Q: What does r2SCAN+rVV10 give for ruthenocene on clean Ag(111) (adsorbed as the whole molecule, 0.87 per square nanometre)?
A: The slab deformation energy is 0.01 eV, the adsorbate preparation energy is 0.00 eV, the E_int between the deformed adsorbate and surface is -0.76 eV and the nonlocal dispersion contribution to the adsorption energy is -0.50 eV.

Q: What does binary-encounter-Bethe (BEB) theory on G0W0 levels//ωB97X-D3(BJ) give for gaseous B(iPr)3 (name: triisopropylborane) (remark: not checked against measurements)?
A: The ionization rate constant K_iz for Maxwellian electrons at T_e = 2 eV is 5.4e-16 m³/s, the ionization rate constant K_iz for Maxwellian electrons at T_e = 3 eV is 5e-15 m³/s, the ionization rate constant K_iz for Maxwellian electrons at T_e = 5 eV is 3.6e-14 m³/s and the ionization rate constant K_iz for Maxwellian electrons at T_e = 10 eV is 2e-13 m³/s.

Task: estimate the transition-state theory on HSE06-D3(BJ)//r2SCAN+rVV10 with a CCSD(T) cluster correction result for the etch step (*N)SiF3 + CH3F(g) → *N(CH3) + SiF4(g) (CH3F breaking the last Si-N back bond; once the site has reacted with 2 HF) on β-Si3N4(0001) with 6.0 F and 6.0 NH per nm² (1.50 nm² cell) (remark: r2SCAN+rVV10 missed its lab check on barriers).
Answer: log10 of the rate of passage through the TS in s⁻¹ per free site from the gas-phase reactant at 1 Torr and 25 °C -51.4, log10 of the rate of passage through the TS in s⁻¹ per free site from the gas-phase reactant at 1 Torr and 250 °C -28.8, log10 of the rate of passage through the TS in s⁻¹ per free site from the gas-phase reactant at 1 Torr and 600 °C -16.5, log10 k (k in s⁻¹, reaction from the adsorbed state, 25 °C) -46.6, log10 k (k in s⁻¹, reaction from the adsorbed state, 250 °C) -21.9 and log10 k (k in s⁻¹, reaction from the adsorbed state, 600 °C) -8.7

Q: What does vdW-DF2 give for pyridine/clean IrO2(110) (adsorbed as the whole molecule, 0.83 per square nanometre) (remark: the thin slab distorts)?
A: The minimum N-Ir distance between adsorbate N and surface Ir is 2.14 angstrom.

Q: What does optB88-vdW//rev-vdW-DF2 give for *AlH(CH3)2Cl + *Cu → *AlH(CH3)Cl + *Cu(CH3) on CuAl(001) (η2, Al/Cu-terminated, cell axes b < c < a) (remark: the same calculation in rev-vdW-DF2 missed its lab check; the saddle is only one stage's, and another may be higher; DFT didn't follow the whole path)?
A: The E_act vs. separately adsorbed reactants is 0.89 eV.

Task: estimate the PBE0-D3(BJ) on r2SCAN+rVV10 geometries result for the reaction Se-Se + H2 → Se-H + H-Se of one molecule with one Se-Se bond in glassy As2Se3 (at one 2.37 Å bond picked for a low product, with the attacked Se bonded to 1 Se and 1 As, and the leaving Se to 1 Se and 1 As at an angle of 97° to the bond) (remark: not checked against measurements; a learned potential made the glass).
Answer: initial-state energy (molecule next to the bond) referenced to the free gas and the bare glass 0.10 eV

Q: What does optB88-vdW//rev-vdW-DF2 give for the surface reaction CH3CH2CH2CH2_ads → CH3CH2CH2CH_ads + H_ads on C54-type TiSi2(131) terminated by both Si and Ti atoms (axis convention a < b < c) (remark: not checked against measurements)?
A: The energy change of the surface reaction, each species adsorbed on its own is 0.00 eV.

Q: What does RPBE + transition-state theory with a kT/h prefactor give for a Si dangling bond (backed by two O and one Si) near the interface of SiO2 on Si0.75Ge0.25(110) strained to Si (1.4 Å into the amorphous SiO2 from interface 1, total charge 0, reaction: Si-H + HCl → Si-Cl + H2) (remark: one path at one site in one model; the products have a lower arrangement; not checked against measurements)?
A: The log10 of the reverse-reaction rate per second with zero-point vibrational energy correction, 125 °C is -6.3 and the log10 of the reverse-reaction rate per second with zero-point vibrational energy correction, 400 °C is 1.8.

Q: What does r2SCAN-D4/SMD//B3LYP-D4 with no outer waters give for the reaction of [Ti(C5H7O2)(OH)3(H2O)] with C5H8O2 in water to give [TiO(C5H7O2)2(H2O)] and 2 H2O (ligand, in any protonation state: acetylacetonate) (remark: not checked against measurements, and ωB97M-V/SMD's mean absolute error on binding constants is 9.3 log units)?
A: The log10 equilibrium constant (25 °C) is 4.5.

Task: estimate the rev-vdW-DF2 with HSE06 band edges result for a Gd-for-Mo substitution in 3R-MoS2 (μ_i = μ_i(pure element) for every species) (remark: the guest's 4f shell is frozen; not checked against measurements).
Answer: defect formation energy with E_F halfway between the VBM and CBM 0.72 eV and defect charge state q (E_F at midgap) -1 e

Task: estimate the r2SCAN+rVV10 result for single-layer TiOCl2 with the NbOI2-type structure (without the polar distortion, at its own equilibrium lattice) (remark: not checked against measurements).
Answer: relative energy (polar phase set to zero) 116.01 meV per 8-atom cell

Task: estimate the r2SCAN meta-GGA result for an added oxygen atom in amorphous Cu50Zr50 (single cell, lowest-energy configuration, local environment Zr (2.19, 2.23, 2.27, 2.30, 2.41, 2.46 Å), no ZPE) (remark: not checked against measurements; a learned potential made the glass).
Answer: solution energy per atom at the most stable site relative to triplet O2 gas -5.85 eV